Calculated properties

| Compound | Symmetry | Case | Method | Result |
|---|---|---|---|---|
| AsLaRb | Imm2, orthorhombic | - | PET-OMat-S (machine-learned potential) | ΔH_f -0.4 eV per atom |
| BaCuAsF | P4/nmm | - | PBEsol | lowest zone-centre optic mode frequency (negative when imaginary) 37.55 1/cm |
| InYZn | P-62m, hexagonal | - | PBEsol | mean atomic volume 22 A^3/atom |
| Br2I4In2Sn | C2/m, monoclinic | - | r2SCAN | mean atomic volume 39 A^3/atom |
| CoMoNbRu | F-43m, cubic | +2.4% uniaxial strain along [111] | PBEsol | density of electronic states g(E) within roughly 0.2 eV on either side of the Fermi level 1.425 states/eV per atom; average Fermi velocity 1.718 10⁵ m/s; spin polarization P close to the Fermi level -11.66 %; maximum local spin moment 0.134 Bohr magnetons; E_strained − E_unstrained 0.595 meV atom⁻¹; uniaxial stress (+ tensile, − compressive) 1.086 GPa |
| O6Se2Zr | P-3m1, trigonal | +3% biaxial strain in the (0001) plane, other dimensions held | DSH | theoretical minimum vertical band gap 6.744 eV |
| V2Mn3CoGe2 | R3m | on the lattice of V2Mn3CoSn2 | PBEsol | mean distance to the closest neighbouring atom 2.511 Å; mean distance between the germanium site and the 8 closest atoms 2.563 Å |
| Ba2BiNbO6 | R3, rhombohedral | - | HLE17 | average electron effective mass 3.33 mₑ |
| Pt6SbZn | P4/mmm, tetragonal | +1.2% biaxial strain in the (001) plane | PET-OMat-S (machine-learned potential) | mean atomic volume 16 A^3/atom |
| Zr8C4O | P-4m2 | +1.5% biaxial strain in the (001) plane, other dimensions held | PBEsol | density of electronic states g(E) within roughly 0.4 eV on either side of the Fermi level 0.562 states/eV per atom; E_strained − E_unstrained 9.127 meV atom⁻¹; average in-plane stress (σ_xx + σ_yy)/2 (tensile > 0) 6.308 GPa |
| MoN4Na2Si | I-4, tetragonal | +4.5% biaxial strain in the (001) plane, other dimensions held | HSE06 | average electron effective mass 1.18 mₑ |
| CsHTe | P21/m, monoclinic | at 1 GPa | r2SCAN | mean atomic volume 33 A^3/atom |